crystal & space group & case & theory & remark & result \\
\hline
YPdGeSi & Cmcm & - & r2SCAN+rVV10 & - & majority-minus-minority spin polarisation of the current 0.00 %; root-mean-square band velocity at E$_{F}$ 7.39 10⁵ m/s; minimum plasma frequency over all directions 2.65 eV; ρλ 16.9 10⁻¹⁶ Ω m²; resistivity–mean free path product along the most favorable axis 12.7 10⁻¹⁶ Ω m²; resistivity × electron MFP, worst axis 47.9 10⁻¹⁶ Ω m² \\
cubic ScB$_{12}$ & - & (210)-oriented surface & r²SCAN & - & surface energy σ 2.77 J/m^2 \\
BeWO4 & F-43m & - & HSE06 & - & net magnetization 0.00 μ_B/atom \\
MgGa$_{2}$SnO$_{6}$ & R3 & - & r2SCAN with the gap of HSE06, with independent particles & - & maximum principal long-wavelength index of refraction 1.90; oscillator energy in the single-oscillator model of refractive index dispersion 10.5 eV \\
Nb$_{3}$C$_{4}$ & Pm-3m & (211)-oriented surface & r²SCAN & - & vacuum work function 3.40 eV \\
Rh$_{3}$IrP$_{4}$Te$_{4}$ & R3 & - & r²SCAN & - & modulus of rigidity (G) 99 GPa; elastic modulus (E) 242 GPa \\
Ba$_{8}$Hf$_{7}$TiO$_{24}$ & Pm-3m & - & r²SCAN & - & cell volume per atom 14.3 Å³ per atom \\
CrRh$_{3}$ & P6$_{3}$/mmc & (20-21)-oriented surface & r²SCAN & - & vacuum work function 4.76 eV \\
Rb2K4O & P21/m & - & r²SCAN & - & hyperbolic bandwidth 0.00 eV; C* (CIE L*C*h) 22; L* value 73; CIELAB a* 1; CIELAB b* 22; lowest plasma energy ħω_p over all polarisations 2.38 eV \\
K$_{4}$NaCaNi$_{6}$O$_{12}$ & P1 & temperature: 300 & Boltzmann equation in PET-OMat, on a structure that the potential relaxed and DFT didn't & without scattering by spins & direction-averaged lattice thermal conductivity at room temperature from the phonon BTE with a machine-learning interatomic potential 2.18 W/mK; BTE-calculated κ$_{latt}$ in the direction of easiest heat flow at room temperature (ML interatomic potential) 4.16 W/mK; lattice thermal conductivity along the least conductive direction at room temperature (BTE, machine-learned potential) 0.94 W/mK; highest-to-lowest directional ratio of lattice thermal conductivity κ$_{l}$ at room temperature obtained by solving the BTE with a machine learning potential (MLP) 4.44; isotopically pure mean κ$_{L}$ at room temperature (MLIP, BTE) 2.19 W/mK; MLIP lattice thermal conductivity in the a direction at room temperature from the phonon BTE 1.39 W/mK \\
Ir$_{6}$Sn$_{5}$Bi & P-62m & (11-20)-oriented surface & r²SCAN & - & surface energy σ 1.26 J/m^2 \\
BaLaO2 & R-3m & - & r²SCAN & - & modulus of rigidity (G) 52 GPa; elastic modulus (E) 131 GPa \\
Zn2BiSb3 & P41 & temperature: 900, bands: hse06 & Boltzmann transport at a constant relaxation time (r2SCAN's bands fitted to HSE06's, with spin-orbit coupling) & - & S (undoped, T = 900 K) -313 μV K⁻¹ \\
CoNi$_{6}$Cu & P4/mmm & - & r²SCAN & the magnetic order is undecided & net magnetization 0.00 μ_B/atom \\
Li4Mg2AlSi & P-4m2 & - & r²SCAN & - & density 1.59 g cm⁻³; decomposition energy ΔE$_{d}$ (compound minus competing phases) 37 meV atom⁻¹; cohesive energy 2.42 eV/atom; density of states at the Fermi energy 0.16 per eV per atom \\
RhTe2 & R-3m & - & r²SCAN & - & net magnetization 0.00 μ_B/atom \\
CdZnAs4 & Pc & - & r2SCAN+rVV10 & - & net magnetization 0.00 μ_B/atom \\
MgTi(BO$_{3}$)$_{2}$ & R-3 & temperature: 300 & r2SCAN+U & - & r2SCAN+U Boltzmann-transport lattice thermal conductivity κ$_{l}$ along the highest-κ direction at room temperature 15.37 W/mK; κ$_{l}$,avg (300 K, isotopically pure, BTE, r²SCAN+U) 14.01 W/mK; r2SCAN+U BTE 4ph share of heat-carrying phonon scattering at room temperature 4.7 %; r2SCAN+U BTE phonon MFP at 50% thermal conductivity accumulation at room temperature 25.6 nm; BTE-calculated LTC along the a axis at room temperature using r2SCAN+U 15.37 W/mK; r2SCAN+U phonon thermal conductivity in the b direction at room temperature from the Boltzmann transport equation 15.37 W/mK \\
RbK2InAs2 & Pbcm & - & HSE06 & - & theoretical minimum direct band gap 1.30 eV \\
InTe & P6$_{3}$/mmc & (10-10)-oriented surface & r2SCAN+rVV10 & - & surface energy σ 0.48 J/m^2 \\
BiFeGe$_{2}$O$_{7}$ & P2$_{1}$/c & temperature: 300 & Boltzmann equation in PET-OMat, on a structure that the potential relaxed and DFT didn't & - & direction-averaged lattice thermal conductivity at room temperature from the phonon BTE with a machine-learning interatomic potential 2.08 W/mK; BTE-calculated κ$_{latt}$ in the direction of easiest heat flow at room temperature (ML interatomic potential) 2.69 W/mK; lattice thermal conductivity along the least conductive direction at room temperature (BTE, machine-learned potential) 1.28 W/mK; highest-to-lowest directional ratio of lattice thermal conductivity κ$_{l}$ at room temperature obtained by solving the BTE with a machine learning potential (MLP) 2.11; isotopically pure mean κ$_{L}$ at room temperature (MLIP, BTE) 2.09 W/mK; mean relative phonon linewidth at room temperature (BTE, machine-learning potential) 2.58 % \\
MgGa$_{2}$SnAs$_{4}$ & I-42m & - & r2SCAN+rVV10 & - & density 4.87 g cm⁻³; decomposition energy ΔE$_{d}$ (compound minus competing phases) 24 meV atom⁻¹; cohesive energy 3.35 eV/atom \\
Sc$_{3}$Ti$_{5}$N$_{8}$ & R-3m & - & linear response in r2SCAN & - & λ 0.54 \\
CdPt$_{3}$O$_{7}$ & R-3 & - & r²SCAN & - & cell volume per atom 13.4 Å³ per atom \\